Within r²SCAN, an O vacancy holding one H (charge 0; as H on metal; the missing O was bonded to 2 In, 1 Ga and 1 Zn; nearest metals In at 1.7 Å, In at 1.8 Å, Ga at 2.5 Å, Zn at 2.6 Å and Zn at 3.2 Å) in amorphous 2:1:3 indium-gallium-zinc oxide (remark: not checked against measurements; a learned potential made the glass; this form is never the stable one in HSE06) is found to have a standard deviation σ of the entire In, Ga and H hyperfine pattern in ESR of 264.2 mT, an RMS field spread σB of the whole In, Ga and H EPR hyperfine pattern about its center of gravity (largest single-nucleus contribution excluded) of 145.6 mT and a spin-density participation ratio normalised to a cell of about 160 atoms of 0.061.
An O vacancy holding one H (charge 0; as H on metal; the missing O was bonded to 2 Ga and 1 Zn; nearest metals Zn at 1.6 Å, Ga at 1.9 Å, Ga at 2.2 Å, Zn at 3.3 Å and Zn at 3.6 Å) in a-Ga-Zn-O (cation ratio Ga:Zn = 2:1) was studied in HSE06 on r²SCAN geometries (remark: not checked against measurements; a learned potential made the glass; this form is never the stable one in HSE06), where its standard deviation σ of the entire In, Ga and H hyperfine pattern in ESR equals 57.4 mT, its RMS field spread σB of the whole In, Ga and H EPR hyperfine pattern about its center of gravity (largest single-nucleus contribution excluded) equals 14.5 mT and its spin-density participation ratio normalised to a cell of about 170 atoms equals 0.042.
Within HSE06 on r²SCAN geometries, an O vacancy (charge +1; the missing O was bonded to 1 In, 1 Ga and 1 Zn; nearest metals Ga at 1.5 Å, Zn at 2.0 Å, In at 2.4 Å, Zn at 3.0 Å and In at 3.6 Å) in amorphous InGaZnO4 of low density (5.24 g/cm³) (remark: not checked against measurements; a learned potential made the glass; this form is never the stable one in HSE06) is found to have a standard deviation σ of the entire In, Ga and H hyperfine pattern in ESR of 64.7 mT, an RMS field spread σB of the whole In, Ga and H EPR hyperfine pattern about its center of gravity (largest single-nucleus contribution excluded) of 12.4 mT and a spin-density participation ratio normalised to a cell of about 170 atoms of 0.038.
Within HSE06 on r²SCAN geometries, an O vacancy (charge +1; the missing O was bonded to 3 Ga; nearest metals Ga at 1.9 Å, Ga at 2.1 Å, Ga at 2.3 Å, Ga at 3.3 Å and In at 3.4 Å) in a-In-Ga-O (cation ratio In:Ga = 1:1) (remark: not checked against measurements; a learned potential made the glass; the structure isn't a minimum in HSE06; it may ionize in a larger cell; this form is never the stable one in HSE06) is found to have a standard deviation σ of the entire In, Ga and H hyperfine pattern in ESR of 70.5 mT, an RMS field spread σB of the whole In, Ga and H EPR hyperfine pattern about its center of gravity (largest single-nucleus contribution excluded) of 22.6 mT and a spin-density participation ratio normalised to a cell of about 180 atoms of 0.039.
Within r²SCAN, an O vacancy (charge +1; the missing O was bonded to 2 In and 1 Ga; nearest metals In at 1.9 Å, In at 2.0 Å, Ga at 2.8 Å, In at 3.2 Å and In at 4.0 Å) in amorphous In-Ga-Zn oxide (In:Ga:Zn = 4:1:1) (remark: not checked against measurements; a learned potential made the glass; it may ionize in a larger cell; this form is never the stable one in HSE06) is found to have a standard deviation σ of the entire In, Ga and H hyperfine pattern in ESR of 282.6 mT, an RMS field spread σB of the whole In, Ga and H EPR hyperfine pattern about its center of gravity (largest single-nucleus contribution excluded) of 154.9 mT and a spin-density participation ratio normalised to a cell of about 170 atoms of 0.070.
Interstitial H (charge 0; as H on metal; nearest metals Zn at 1.7 Å, Zn at 1.9 Å, Zn at 2.7 Å, In at 2.8 Å and Zn at 2.8 Å) in amorphous 1:3:2 indium-gallium-zinc oxide was studied in r²SCAN (remark: not checked against measurements; a learned potential made the glass; this form is never the stable one in HSE06), where its standard deviation σ of the entire In, Ga and H hyperfine pattern in ESR equals 14.6 mT, its RMS field spread σB of the whole In, Ga and H EPR hyperfine pattern about its center of gravity (largest single-nucleus contribution excluded) equals 3.2 mT and its spin-density participation ratio normalised to a cell of about 170 atoms equals 0.047.
Within LAK on r²SCAN geometries, an O vacancy (charge +1; the missing O was bonded to 1 In, 1 Ga and 1 Zn; nearest metals Ga at 1.7 Å, In at 2.0 Å, Zn at 2.3 Å, In at 3.2 Å and Zn at 3.4 Å) in amorphous 4:2:3 indium-gallium-zinc oxide (remark: not checked against measurements; a learned potential made the glass; this form is never the stable one in HSE06) is found to have a standard deviation σ of the entire In, Ga and H hyperfine pattern in ESR of 81.4 mT, an RMS field spread σB of the whole In, Ga and H EPR hyperfine pattern about its center of gravity (largest single-nucleus contribution excluded) of 45.3 mT and a spin-density participation ratio normalised to a cell of about 170 atoms of 0.056.
An O vacancy (charge +1; the missing O was bonded to 1 In and 3 Zn; nearest metals In at 2.2 Å, Zn at 2.2 Å, Zn at 2.3 Å, Zn at 2.5 Å and Zn at 3.7 Å) in amorphous 2:1:2 indium-gallium-zinc oxide was studied in HSE06 on r²SCAN geometries (remark: not checked against measurements; a learned potential made the glass; it may ionize in a larger cell; this form is never the stable one in HSE06), where its standard deviation σ of the entire In, Ga and H hyperfine pattern in ESR equals 529.7 mT, its RMS field spread σB of the whole In, Ga and H EPR hyperfine pattern about its center of gravity (largest single-nucleus contribution excluded) equals 22.0 mT and its spin-density participation ratio normalised to a cell of about 160 atoms equals 0.031.
An O vacancy (charge +1; the missing O was bonded to 1 In and 3 Zn; nearest metals Zn at 1.3 Å, Zn at 1.7 Å, Zn at 2.3 Å, In at 2.6 Å and Zn at 3.3 Å) in a-In-Zn-O (cation ratio In:Zn = 1:5) was studied in LAK on r²SCAN geometries (remark: not checked against measurements; a learned potential made the glass; it may ionize in a larger cell; this form is never the stable one in HSE06), where its standard deviation σ of the entire In, Ga and H hyperfine pattern in ESR equals 8.7 mT, its RMS field spread σB of the whole In, Ga and H EPR hyperfine pattern about its center of gravity (largest single-nucleus contribution excluded) equals 2.9 mT and its spin-density participation ratio normalised to a cell of about 150 atoms equals 0.073.
An O vacancy (charge +1; the missing O was bonded to 1 Ga and 2 Zn; nearest metals Ga at 1.6 Å, Zn at 1.8 Å, Zn at 2.3 Å, Ga at 3.1 Å and Ga at 3.5 Å) in amorphous Ga-Zn oxide (Ga:Zn = 1:1) was studied in r²SCAN (remark: not checked against measurements; a learned potential made the glass; this form is never the stable one in HSE06), where its standard deviation σ of the entire In, Ga and H hyperfine pattern in ESR equals 79.8 mT, its RMS field spread σB of the whole In, Ga and H EPR hyperfine pattern about its center of gravity (largest single-nucleus contribution excluded) equals 0.8 mT and its spin-density participation ratio normalised to a cell of about 160 atoms equals 0.040.
Within HSE06 on r²SCAN geometries, an O vacancy (charge +1; the missing O was bonded to 1 In, 2 Ga and 1 Zn; nearest metals In at 1.8 Å, Ga at 2.1 Å, Zn at 2.1 Å, Ga at 2.2 Å and In at 3.8 Å) in amorphous 3:1:2 indium-gallium-zinc oxide (remark: not checked against measurements; a learned potential made the glass; it may ionize in a larger cell; this form is never the stable one in HSE06) is found to have a standard deviation σ of the entire In, Ga and H hyperfine pattern in ESR of 607.3 mT, an RMS field spread σB of the whole In, Ga and H EPR hyperfine pattern about its center of gravity (largest single-nucleus contribution excluded) of 24.2 mT and a spin-density participation ratio normalised to a cell of about 170 atoms of 0.029.
Interstitial H (charge 0; as H on metal; nearest metals Zn at 1.7 Å, In at 1.9 Å, In at 3.4 Å, In at 3.5 Å and Zn at 3.6 Å) in amorphous In-Ga-Zn oxide (In:Ga:Zn = 3:1:1) was studied in HSE06 on r²SCAN geometries (remark: not checked against measurements; a learned potential made the glass; the structure isn't a minimum in HSE06; this form is never the stable one in HSE06), where its standard deviation σ of the entire In, Ga and H hyperfine pattern in ESR equals 19.5 mT, its RMS field spread σB of the whole In, Ga and H EPR hyperfine pattern about its center of gravity (largest single-nucleus contribution excluded) equals 14.4 mT and its spin-density participation ratio normalised to a cell of about 170 atoms equals 0.042.
Within LAK on r²SCAN geometries, an O vacancy (charge +1; the missing O was bonded to 1 Ga and 2 Zn; nearest metals Ga at 1.8 Å, Zn at 2.0 Å, Zn at 2.3 Å, Ga at 3.2 Å and Ga at 3.5 Å) in amorphous 1:4:1 indium-gallium-zinc oxide (remark: not checked against measurements; a learned potential made the glass; this form is never the stable one in HSE06) is found to have a standard deviation σ of the entire In, Ga and H hyperfine pattern in ESR of 80.1 mT, an RMS field spread σB of the whole In, Ga and H EPR hyperfine pattern about its center of gravity (largest single-nucleus contribution excluded) of 18.2 mT and a spin-density participation ratio normalised to a cell of about 170 atoms of 0.039.
An O vacancy (charge +1; the missing O was bonded to 1 Ga and 2 Zn; nearest metals Ga at 1.8 Å, Zn at 1.9 Å, Zn at 2.0 Å, Zn at 3.2 Å and Ga at 3.2 Å) in a-Ga-Zn-O (cation ratio Ga:Zn = 1:5) was studied in r²SCAN (remark: not checked against measurements; a learned potential made the glass; this form is never the stable one in HSE06), where its standard deviation σ of the entire In, Ga and H hyperfine pattern in ESR equals 21.2 mT, its RMS field spread σB of the whole In, Ga and H EPR hyperfine pattern about its center of gravity (largest single-nucleus contribution excluded) equals 1.6 mT and its spin-density participation ratio normalised to a cell of about 150 atoms equals 0.082.
An O vacancy (charge +1) in amorphous In-Ga-Zn oxide (In:Ga:Zn = 10:1:1) was studied in r²SCAN (remark: not checked against measurements; a learned potential made the glass; such forms are almost never the stable ones; some sites may ionize in a larger cell; some sites ionize in HSE06), where its standard deviation of the full EPR spectrum due to In, Ga and H hyperfine coupling, averaged over 9 sites equals 215.5 mT, its lowest root-mean-square width of the overall ESR hyperfine envelope from In, Ga and H nuclei among 9 sites equals 46.4 mT, its highest root-mean-square width of the overall ESR hyperfine envelope from In, Ga and H nuclei among 9 sites equals 464.0 mT and its spread in overall ESR rms width from combined In, Ga and H hfs (1σ over 9 sites) equals 141.9 mT.
Interstitial H (charge 0; as H on metal; nearest metals Zn at 1.7 Å, Zn at 1.8 Å, Ga at 2.9 Å, In at 3.0 Å and Zn at 3.1 Å) in amorphous In-Ga-Zn oxide (In:Ga:Zn = 5:1:6) was studied in r²SCAN (remark: not checked against measurements; a learned potential made the glass; the structure isn't a minimum in HSE06; this form is never the stable one in HSE06), where its standard deviation σ of the entire In, Ga and H hyperfine pattern in ESR equals 13.0 mT, its RMS field spread σB of the whole In, Ga and H EPR hyperfine pattern about its center of gravity (largest single-nucleus contribution excluded) equals 9.9 mT and its spin-density participation ratio normalised to a cell of about 160 atoms equals 0.112.
Within LAK on r²SCAN geometries, an O vacancy holding one H (charge 0; as H on metal; the missing O was bonded to 4 Zn; nearest metals Zn at 1.7 Å, Zn at 2.0 Å, Zn at 2.3 Å, Zn at 2.7 Å and Zn at 3.2 Å) in a-Ga-Zn-O (cation ratio Ga:Zn = 1:2) (remark: not checked against measurements; a learned potential made the glass; it may ionize in a larger cell; this form is never the stable one in HSE06) is found to have a standard deviation σ of the entire In, Ga and H hyperfine pattern in ESR of 116.2 mT, an RMS field spread σB of the whole In, Ga and H EPR hyperfine pattern about its center of gravity (largest single-nucleus contribution excluded) of 1.2 mT and a spin-density participation ratio normalised to a cell of about 160 atoms of 0.034.
Within r²SCAN, an O vacancy (charge +1) in amorphous In-Ga-Zn oxide (In:Ga:Zn = 1:3:6) (remark: not checked against measurements; a learned potential made the glass; such forms are almost never the stable ones; some sites may ionize in a larger cell) is found to have a standard deviation of the full EPR spectrum due to In, Ga and H hyperfine coupling, averaged over 37 sites of 86.4 mT, a lowest root-mean-square width of the overall ESR hyperfine envelope from In, Ga and H nuclei among 37 sites of 3.4 mT, a highest root-mean-square width of the overall ESR hyperfine envelope from In, Ga and H nuclei among 37 sites of 587.7 mT and a spread in overall ESR rms width from combined In, Ga and H hfs (1σ over 37 sites) of 120.6 mT.
An O vacancy (charge +1; the missing O was bonded to 3 Ga; nearest metals Ga at 1.2 Å, Ga at 1.8 Å, Ga at 3.3 Å, Ga at 3.6 Å and Ga at 3.6 Å) in amorphous In-Ga oxide (In:Ga = 1:5) was studied in r²SCAN (remark: not checked against measurements; a learned potential made the glass; this form is never the stable one in HSE06), where its standard deviation σ of the entire In, Ga and H hyperfine pattern in ESR equals 82.5 mT, its RMS field spread σB of the whole In, Ga and H EPR hyperfine pattern about its center of gravity (largest single-nucleus contribution excluded) equals 50.5 mT and its spin-density participation ratio normalised to a cell of about 180 atoms equals 0.043.
An O vacancy (charge +1; the missing O was bonded to 1 In, 2 Ga and 1 Zn; nearest metals Ga at 1.8 Å, Zn at 2.3 Å, Ga at 2.4 Å, In at 2.5 Å and Ga at 3.6 Å) in amorphous 1:2:1 indium-gallium-zinc oxide was studied in r²SCAN (remark: not checked against measurements; a learned potential made the glass; this form is never the stable one in HSE06), where its standard deviation σ of the entire In, Ga and H hyperfine pattern in ESR equals 82.9 mT, its RMS field spread σB of the whole In, Ga and H EPR hyperfine pattern about its center of gravity (largest single-nucleus contribution excluded) equals 11.8 mT and its spin-density participation ratio normalised to a cell of about 170 atoms equals 0.034.
Within r²SCAN, interstitial H (charge 0; as H on metal; nearest metals Zn at 1.8 Å, Ga at 2.2 Å, In at 2.5 Å, Ga at 3.2 Å and Ga at 3.4 Å) in amorphous In-Ga-Zn oxide (In:Ga:Zn = 2:3:1) (remark: not checked against measurements; a learned potential made the glass; the structure isn't a minimum in HSE06; this form is never the stable one in HSE06) is found to have a standard deviation σ of the entire In, Ga and H hyperfine pattern in ESR of 19.1 mT, an RMS field spread σB of the whole In, Ga and H EPR hyperfine pattern about its center of gravity (largest single-nucleus contribution excluded) of 13.3 mT and a spin-density participation ratio normalised to a cell of about 170 atoms of 0.025.
Within LAK on r²SCAN geometries, an O vacancy holding one H (charge 0; as H on metal; the missing O was bonded to 2 In and 1 Ga; nearest metals In at 1.9 Å, In at 2.0 Å, Ga at 2.7 Å, In at 3.4 Å and In at 3.6 Å) in a-In-Ga-O (cation ratio In:Ga = 2:1) (remark: not checked against measurements; a learned potential made the glass; it may ionize in a larger cell; this form is never the stable one in HSE06) is found to have a standard deviation σ of the entire In, Ga and H hyperfine pattern in ESR of 97.0 mT, an RMS field spread σB of the whole In, Ga and H EPR hyperfine pattern about its center of gravity (largest single-nucleus contribution excluded) of 24.1 mT and a spin-density participation ratio normalised to a cell of about 180 atoms of 0.032.
Within HSE06 on r²SCAN geometries, an O vacancy (charge +1; the missing O was bonded to 1 Ga and 2 Zn; nearest metals Zn at 1.8 Å, Ga at 1.9 Å, Zn at 2.3 Å, Zn at 3.5 Å and Zn at 3.6 Å) in amorphous 1:1:4 indium-gallium-zinc oxide (remark: not checked against measurements; a learned potential made the glass; this form is never the stable one in HSE06) is found to have a standard deviation σ of the entire In, Ga and H hyperfine pattern in ESR of 40.5 mT, an RMS field spread σB of the whole In, Ga and H EPR hyperfine pattern about its center of gravity (largest single-nucleus contribution excluded) of 6.6 mT and a spin-density participation ratio normalised to a cell of about 160 atoms of 0.046.
Within r²SCAN, an O vacancy (charge +1; the missing O was bonded to 3 In and 1 Zn; nearest metals In at 2.0 Å, Zn at 2.0 Å, In at 2.4 Å, In at 2.8 Å and Zn at 3.7 Å) in amorphous In-Ga-Zn oxide (In:Ga:Zn = 1:1:2) (remark: not checked against measurements; a learned potential made the glass; this form is never the stable one in HSE06) is found to have a standard deviation σ of the entire In, Ga and H hyperfine pattern in ESR of 238.7 mT, an RMS field spread σB of the whole In, Ga and H EPR hyperfine pattern about its center of gravity (largest single-nucleus contribution excluded) of 39.7 mT and a spin-density participation ratio normalised to a cell of about 160 atoms of 0.072.